Formula & Symmetry & System & Method & Remark & Average DOS within approximately ±0.2 eV of the Fermi level [states/eV per atom] \\
\hline
Ti2SiGe3 & C2 & -0.5% uniaxial strain along [001] & PBEsol & - & 0.363 \\
tetragonal Hf$_2$N$_3$Nb & I4/mmm, no. 139 & - & r2SCAN & doubtful & 0.344 \\